Computed values

Crystal; Case; Theory; Remark; ¹¹⁵In quadrupolar coupling constant C_Q [MHz]; EFG asymmetry parameter η
amorphous InZnO_x (In/Zn = 2/1); In atom (bonded to 6 O at 2.04 to 2.37 Å), quenched structure 8, no defects; DFT (r2SCAN); "such values missed their lab check, which had only other elements; a learned potential made the glass"; -297; 0.37
amorphous InGaO_x (In/Ga = 2/1); "In atom (bonded to 6 O; 3.22 Å from the defect) at an O vacancy (charge +2; the missing O was bonded to 2 In and 1 Ga; nearest metals Ga at 1.9 Å, In at 2.5 Å, In at 2.8 Å, In at 3.2 Å and In at 3.6 Å)"; DFT (r2SCAN); "such values missed their lab check, which had only other elements; a learned potential made the glass; includes a lasting rearrangement of the glass"; 168; 0.71